Computed values

AuSn (P63/mmc), slip by 1/3[11-20] on (0001), between atomic planes 1.40 Å apart; LDA on r²SCAN geometries (remark: not checked against measurements); γ_usf with in-plane atomic positions held fixed and relaxation along the plane normal: 782 mJ/m²